Simulation summary

gaseous RuI2(CO)⁺, doublet, cation of: carbonyldiiodoruthenium by r2SCAN-D4//ωB97X-D3(BJ) (remark: a ground state's spin is unsure) -> electronic energy of the quartet relative to the doublet -0.07 eV
bare Si0.5Ge0.5(100), with buckled dimers (p(2×2)), reaction SiHCl3 → SiHCl2* + Cl*, 1.22 nm² cell, gas at 10 Pa by transition-state theory on rev-vdW-DF2//r2SCAN+rVV10 (remark: this method missed its lab check on sticking probabilities; a lower path may exist; one random arrangement of the alloy) -> Arrhenius activation energy of the reaction from the adsorbed state (250 °C) 0.34 eV, log10 of the rate constant of the reaction from the adsorbed state in s⁻¹ (250 °C) 8.6, log10 of the reverse rate constant in s⁻¹ (250 °C) -4.8, log10 of the reaction probability per collision (250 °C) -4.6
gas-phase dissociative electron attachment e⁻ + MeCH=NH → CH3CNH⁻ + H, parent molecule: ethanimine by r2SCAN-D4//ωB97X-D3(BJ) (remark: not checked against measurements) -> thermochemical threshold energy at 0 K 3.57 eV
N on O's site in amorphous In-Zn oxide (In:Zn = 1:5), at an O site originally bonded to Zn at 2.00 Å, Zn at 2.11 Å, In at 2.15 Å, In at 2.21 Å, Fermi level at the conduction band minimum, against ½N2 and ½O2 by DD-PBE0 (remark: a learned potential made the glass; not checked against measurements, and a related check on crystals missed; a single hole may be bound too weakly; one site in one model) -> formation energy (charge 0) 4.73 eV
clean (111) surface of copper, C atom (bonded to H, N and 2 C; one of 2 alike) of intact adsorbed SiH3(NiPr2), at a coverage of 1.14/nm² by r2SCAN ΔSCF on r2SCAN+rVV10 geometries (remark: its lab check passed, but had no case like this; at best metastable, as a reacted form is lower; the hole is probably overscreened in this small cell) -> core-level C 1s binding energy (from the Fermi level, calibrated to one measured line) 285.68 eV
bare RuAl (110) substrate, C atom (in CH3Ga; bonded to 3 H and Ga) of reacted GaMe3 (split into CH3Ga (on Ru), CH3 (on Ru) and CH3 (on Al and Ru)), at a coverage of 1.00/nm² by RPBE ΔSCF on r2SCAN+rVV10 geometries (remark: its lab check passed, but had no case like this; other products may be lower) -> core-level C 1s binding energy (from the Fermi level, calibrated to one measured line) 283.90 eV
the gas-phase ion-pair formation e⁻ + Ni(CO)(CNMe) → Ni(CO)⁺ + CNMe⁻ (as loosely held pieces) + e⁻, CNMe: methyl isocyanide by B2GP-PLYP-D3(BJ)//ωB97X-D3(BJ) (remark: not checked against measurements; the double hybrid and the other functionals disagree) -> thermochemical threshold energy at 0 K 11.11 eV
interstitial Y in amorphous Si₄O₅N₂, charge state q = +3, lowest-energy site per supercell, averaged over supercells by DFT-r2SCAN (remark: this method missed its lab check; a learned potential made the glass) -> distance from Y to its nearest atom 2.22 Å
Ag_4 on one layer of hexagonal BN (h-BN), lowest-energy 2D structure, lying flat by r2SCAN+rVV10 -> shortest Ag-Ag distance within the cluster 2.59 Å, shortest distance to a surface B atom 3.09 Å, net Bader charge on the cluster 0.05 e, net Hirshfeld spin moment on the cluster 0.0 μB, adhesion energy against the free cluster frozen in this shape (positive if bound) 0.80 eV
TaAs [I41md], free-standing 0.8 nm diameter [110] nanowire, 14 atoms per repeat, as Ta7As7, 300 K, current along the wire by PBEsol + non-self-consistent spin-orbit coupling on rescaled r2SCAN geometries (remark: not checked against measurements; partly reconstructed from the ideal cut; very sensitive to the Fermi level) -> ballistic conductance 1.00 G₀, ballistic conductance per cross-sectional area 0.157 ×10¹⁵ S/m², ratio to the bulk's ballistic conductance per area 4.39, ratio to the bulk's conductivity (at the same constant relaxation time) 3.82
gaseous Si5H12, name: neopentasilane by r2SCAN-D4//ωB97X-D3(BJ) (remark: this method's mean absolute error is over its lab check's limit) -> vertical ionization energy 9.40 eV
clean (0001) surface of ruthenium, surface Ru atom (bonded to H and 9 Ru; level with the adsorbate-free surface's top heavy atom; one of 4 alike) beside reacted H2S (split into S (on Ru) and 2 × H (on Ru)), at a coverage of 0.99/nm² by r2SCAN ΔSCF on r2SCAN+rVV10 geometries (remark: other products may be lower) -> core-level Ru 3d5/2 binding energy (from the Fermi level, calibrated to one measured line) 279.70 eV, core-level Ru 3d5/2 binding-energy shift (relative to the substrate's own line) -0.30 eV, initial-state part of the Ru 3d5/2 shift (relative to the substrate's own line) -0.23 eV, final-state (screening) part of the Ru 3d5/2 shift (relative to the substrate's own line) -0.07 eV